Simulation summary

copper (Fm-3m), Ag_Cu-O_i pair, 108-site supercell, 3.01 Å apart, sharing 3 host neighbours, O beside 6 Cu | RPBE on rescaled r2SCAN geometries (remark: not checked against measurements) | binding energy of the complex (positive if association is favoured): 0.105 eV
gas-phase reaction Pt(iPrCp)2 → Pt(iPrCp) + iPrCp | a collision-limit estimate on CCSD(T)//PBE0-D3(BJ) (remark: not checked against measurements) | common logarithm of an upper bound on the high-pressure-limit rate constant in s⁻¹ at 200 °C: -16.7 | common logarithm of an upper bound on the high-pressure-limit rate constant in s⁻¹ at 300 °C: -9.9 | common logarithm of an upper bound on the high-pressure-limit rate constant in s⁻¹ at 400 °C: -5.2
m-hafnium(IV) oxide, hafnium-site ruthenium (Ru_Hf), net spin 2 μB at charge 0 and 1 μB at charge -1 | HISS | configuration coordinate displacement ΔQ for the 0/-1 transition: 1.47 amu^½ Å | largest atomic displacement between the 0 and -1 charge states: 0.11 Å
amorphous phase of In-Ga-Zn-O with 5:1:3 cation stoichiometry, O atom (bonded to 2 In, 1 Ga and 1 Zn; 3.37 Å from the defect) at interstitial H (charge -1; as H on metal; nearest metals In at 2.0 Å, In at 2.1 Å, In at 2.3 Å, Zn at 2.8 Å and Ga at 3.4 Å) | LAK on r2SCAN geometries (remark: such values missed their lab check; a learned potential made the glass; usually not the lowest form at this charge) | ¹⁷O NMR quadrupolar coupling parameter C_Q: 2.84 MHz
gaseous CrO2Br, name: bromodioxochromium | binary-encounter-Bethe (BEB) theory on Hartree-Fock orbitals with an ωB97M-V threshold (remark: not checked against measurements; its ionization threshold is unsure; Hartree-Fock's electronic state may differ from DFT's) | total electron-impact ionization cross section Q_ion(100 eV): 8.61 Å² | total electron-impact ionization cross section Q_ion(200 eV): 7.21 Å² | total electron-impact ionization cross section Q_ion(500 eV): 4.48 Å² | total electron-impact ionization cross section Q_ion(1000 eV): 2.79 Å²
a-InGaZnO4, Zn atom (bonded to 4 O; 3.56 Å from the defect) at an O vacancy holding one H (charge -1; as H on metal; the missing O was bonded to 3 In and 1 Zn; nearest metals Zn at 1.7 Å, In at 2.0 Å, In at 2.3 Å, In at 2.3 Å and Zn at 3.0 Å) | r²SCAN (remark: such values missed their lab check; a learned potential made the glass; it may ionize in a larger cell; metals trap two of the electrons, and in HSE06 such forms are almost never as stable as charge +1) | C_Q(⁶⁷Zn): -12.7 MHz | EFG asymmetry parameter η: 0.48
amorphous phase of In-Ga-Zn-O with 4:1:1 cation stoichiometry, O atom (bonded to 3 In and 1 Zn; 2.88 Å from the defect) at an O vacancy (charge 0; the missing O was bonded to 2 In and 1 Ga; nearest metals In at 1.6 Å, In at 1.8 Å, Ga at 2.8 Å, In at 3.2 Å and In at 3.9 Å) | r²SCAN (remark: such values missed their lab check; a learned potential made the glass; includes a lasting rearrangement of the glass) | ¹⁷O NMR quadrupolar coupling parameter C_Q: 2.88 MHz | EFG asymmetry parameter η: 0.16
clean molybdenum (110) surface, tetrakis(dimethylamido)hafnium adsorbed on a full inhibitor layer of acetic acid (bound by AcOH → C2H3O* + O* + ½ H2; 3.9 per nm²), less one molecule per cell,, 1.54 nm² cell | r2SCAN+rVV10 | nearest-neighbor distance from the molecule's Hf to inhibitor O: 2.25 Å | shortest N–Mo distance between the molecule and the surface (N in the molecule, Mo in the surface): 2.25 Å | z(Hf, precursor) − z(top heavy atom, undisturbed layer): 0.2 Å | Bader charge of the adsorbate: 0.21 e
amorphous SiO2 surface with 4.1 OH groups per nm², band of the Si-O stretch of OH bonded to Si (mixed with the motion of the slab's own bonds; the lower in wavenumber of 2 such; one mode per cell) at the reacting site before the step O-H* + Si(nPr)Cl3 → O-Si(nPr)Cl2* + HCl, 1.5 nm² cell | r2SCAN+rVV10 (remark: not checked against measurements; one small patch, and a learned potential made the glass; less sure, as it couples to atoms that were held) | infrared band strength per cell for out-of-plane polarisation: 10 km/mol
Al3Lu (Pm-3m), interstitial lutetium (Lu_i), in an open site, not as a dumbbell, lowest such form found | PBEsol + dilute-defect thermodynamics with r2SCAN vibrations (remark: not checked against measurements) | log10 ceq (per lattice site) at 400 °C, stoichiometric composition: -24.9 | log10 of the equilibrium defect site fraction (per lattice site) at 400 °C, 0.2 at.% Al excess: -31.4 | log10 of the equilibrium defect site fraction (per lattice site) at 400 °C, 0.2 at.% Lu excess: -17.0
the gas-phase dissociative ionization e⁻ + LuMe → Lu + CH3⁺ + 2 e⁻ | PBE0-D3(BJ)//ωB97X-D3(BJ) (remark: not checked against measurements; an atom's spin-orbit lowering may be too small) | thermochemical threshold Eth(0 K): 13.09 eV
Ir(111), with a quarter layer of O in fcc hollows (2×2), after adsorbing 11.8 Cl per nm², reaction Cl(g) → Cl(surface), 1.02 nm² cell | RPBE//r2SCAN+rVV10 (remark: r2SCAN+rVV10 missed its lab check; a rebuilt layer, which a real surface needn't reach; r2SCAN+rVV10's magnetism here may be an artefact) | avg. reaction energy, zero to current coverage: -1.81 eV
reaction ScCp2Cl(g) + 4 Al(C2H5)3(g) → Al3Sc(s) + AlCl(g) + 2 CpH(g) + 12 C2H4(g) + 5 H2(g) | ωB97M(2) with measured sublimation enthalpies and rev-vdW-DF2's formation energy of the solid (remark: the same calculation in ωB97M-V missed its lab check) | change in enthalpy on reaction, ΔH, at 298 K: 13.01 eV
amorphous In-Ga-Zn oxide (In:Ga:Zn = 10:1:1), In atom (bonded to 5 O at 2.05 to 2.26 Å), defect-free, quenched sample 2 | HSE06 on r2SCAN geometries (remark: such values missed their lab check, which had only other elements; a learned potential made the glass) | QCC C_Q for In-115: -244 MHz
the gas-phase reaction [GaH2(OEt)]2 → 2 GaH2(OEt) | ωB97M-V//PBE0-D3(BJ) (remark: not checked against measurements) | Δ_dissH(298 K): 191.9 kJ/mol | ΔG_rxn at 298 K and 1 bar: 131 kJ/mol | ΔG_rxn at 500 K and 1 bar: 88 kJ/mol | ΔG_rxn at 700 K and 1 bar: 46 kJ/mol
amorphous phase of In-Ga-Zn-O with 2:1:2 cation stoichiometry, O atom (neighbours Zn at 1.94 Å (which has 4 O), Ga at 1.96 Å (5 O), Zn at 2.03 Å (6 O), Zn at 2.07 Å (5 O)), defect-free, quenched sample 3 | HSE06 ΔSCF on r2SCAN geometries (remark: not checked against measurements; a learned potential made the glass) | XPS chemical shift ΔEb of the O 1s level relative to its mean in the defect-free film: -0.19 eV
ZB gallium monoarsenide, gallium-site potassium (K_Ga), charge -2, K relaxed off the site, no free-carrier scattering | r2SCAN + T-matrix and Boltzmann transport (remark: this method missed its lab check on dopants that give free carriers; the defect's scattering is probably a little low; rough, as an atom is too loosely held to be harmonic) | lattice contribution to the thermal conductivity at 300 K with 1 × 10¹⁷ defects per cm³: 42.3 W/m-K | κL at 300 K with 1 × 10¹⁸ defects/cm³: 40.6 W/m-K | lattice heat conductivity for 1 × 10¹⁹ defects per cubic centimeter at 300 K: 31.7 W/m-K | phononic thermal conductivity at 300 K with 1 × 10²⁰ defects per cubic centimeter: 15.5 W/m-K | κL at 300 K with 1 × 10²¹ defects/cm³: 5.30 W/m-K
the gas-phase reaction Sn(iPr)(NMe2)3 + HF → Sn(iPr)F(NMe2)2 + HNMe2 | transition-state theory on CCSD(T)//PBE0-D3(BJ) (remark: not checked against measurements; the reactants first form a complex; the barrier from the reactants' complex may be much higher) | log10(k′/s⁻¹), with k′ the pseudo-first-order rate constant at 100 Pa co-reactant and 400 °C: 6.5
reaction PhEt* → cyclo[C(CHCH3)CHCHCHCHCH]* + H* on Ru(10-11), PhEt: ethylbenzene | optB88-vdW//rev-vdW-DF2 (remark: not checked against measurements) | ΔE of reaction with adsorbates at infinite separation: -0.63 eV
4H-SiC (P63mc), interstitial Cl, in the lowest form on its migration path | PBEsol (remark: a rival form or path lies close; not checked against measurements) | Ω_rel for q = -1 with EF at the valence-band maximum: 18.5 Å³ | charge-state -1 relaxation volume, Fermi level pinned to the conduction band edge: 18.4 Å³
titanium(IV) carbide (Fm-3m), vacancy-mediated migration of silicon, on Ti's site, paired with a vacancy of Ti, rich limits set by the pure elements or spontaneous vacancies, ignoring other compounds | r²SCAN (remark: this method missed its lab check; an upper bound; a lower path may be missing; diffusion in real samples may be far faster) | Q with thermal equilibrium vacancies (Ti-rich limit): 9.06 eV | Q with thermal equilibrium vacancies (C-rich limit): 8.26 eV
amorphous phase of In-Ga-Zn-O with 3:2:1 cation stoichiometry, O atom (neighbours Ga at 1.90 Å (which has 3 O), Ga at 1.90 Å (4 O), In at 2.18 Å (5 O), In at 2.53 Å (6 O); 3.23 Å from the defect) at an O vacancy holding one H (charge 0; as H on metal; the missing O was bonded to 1 Ga and 3 Zn; nearest metals Zn at 1.7 Å, Ga at 1.8 Å, Zn at 2.0 Å, In at 3.2 Å and Ga at 3.5 Å) | r²SCAN (remark: a learned potential made the glass; this form is never the stable one in HSE06) | s-like net spin within the atom's PAW radius: 0.004 electrons | np↑ − np↓ within the atomic PAW sphere: 0.062 electrons
gaseous OtBu, name: tert-butoxyl radical | CCSD(T)//ωB97X-D3(BJ) | EA_adiab: 1.89 eV
wurtzite GaN (P63mc), Fe on Ga's site next to a vacancy of Ga, charge -3, spin 5/2, about C1 symmetry, nucleus: N with 3 Ga at 1.91 to 1.94 Å and 1 Fe at 2.03 Å, 2.03 Å from the atom with the most spin | r2SCAN on HSE06 geometries (remark: in a test radical the isotropic part was over 25% off the all-electron value) | ¹⁴N Fermi contact hyperfine constant: 7.43 MHz | b(¹⁴N) in A∥ = a + 2b: 1.07 MHz
gas-phase reaction Nb(CH3)3Cl2 → Nb(CH3)3Cl + Cl | a collision-limit estimate on PBE0-D3(BJ) with Lindemann falloff (remark: not checked against measurements) | log10 of an upper bound on the rate constant in s⁻¹ at 300 °C, in 100 Pa of N2: -15.2
Si(100)-(2×1), with one F on each dimer atom, etch step (*Si)2(*SiF)Si• + HCl(g) → (*Si)2(*SiF)SiCl + H(g) (the dangling bond taking Cl from HCl), 1.18 nm² cell | HSE06-D3(BJ)//r2SCAN+rVV10 with a ωB97M-V cluster correction (remark: r2SCAN+rVV10 missed its lab check on barriers; semilocal DFT tends to lower or remove radicals' barriers) | Ea (from the adsorbed state): 1.14 eV | barrier height relative to the separated reactants: 0.86 eV | Ea,rev (from adsorbed products): 0.49 eV | overall activation barrier including desorption (largest uphill energy difference from any state to a later one): 1.14 eV
gas-phase reaction [In(NMe2)]2 → 2 In(NMe2) | a collision-limit estimate on CCSD(T)//PBE0-D3(BJ) (remark: not checked against measurements) | common logarithm of an upper bound on the high-pressure-limit rate constant in s⁻¹ at 200 °C: 5.1 | common logarithm of an upper bound on the high-pressure-limit rate constant in s⁻¹ at 300 °C: 7.5 | common logarithm of an upper bound on the high-pressure-limit rate constant in s⁻¹ at 400 °C: 9.1
Co (P63/mmc) | PBEsol | bulk N(EF): 0.832 states/(eV atom)
full-Heusler YPd2Pb, r2SCAN structure | PBEsol + Boltzmann transport with a constant mean free path (remark: the same calculation in r2SCAN missed its lab check; the lattice has imaginary phonons at 295 K in one or more functionals) | Hall carrier concentration nH at 295 K (from the magnitude of the mean RH): 2.51 ×10²² cm⁻³ | μ_Hall/ℓ (T = 295 K, MFP ℓ in nm): 1.90 cm²/Vs
bond-breaking step that turns adsorbed CNH2 into adsorbed CNH plus hydrogen adatom on Al/Ni-terminated NiAl(110) | r2SCAN+rVV10//rev-vdW-DF2 (remark: the same calculation in rev-vdW-DF2 missed its lab check) | Ea from the adsorbed reactant: 1.25 eV
Re on W's site in free-standing monolayer WSi2N4 | r2SCAN+rVV10 | charge state with the lowest formation energy at midgap EF: 1 e
EtCpH adsorbed on Si-terminated CoSi2(111), EtCpH: 1-ethylcyclopentadiene | rev-vdW-DF2 (remark: this method missed its lab check on binding energies) | harmonic Gibbs free energy of adsorption at 10 Pa and 200 °C: 0.33 eV | harmonic Gibbs free energy of adsorption at 10 Pa and 300 °C: 0.64 eV | harmonic Gibbs free energy of adsorption at 10 Pa and 400 °C: 0.94 eV